Computed values

When a S monomer on bare InAs(110) is calculated with r2SCAN+rVV10, the nearest-neighbour distance to As at the saddle point for the most facile hop is 2.17 Å, the vertical distance above the clean surface's outermost atom at the saddle of the minimum-barrier hop is 1.42 Å, the net atomic charge from Bader analysis at the saddle of the easiest hop is -0.71 e and the absolute value of the Hirshfeld-projected spin moment on the adatom, easiest-hop TS is 0.00 μB.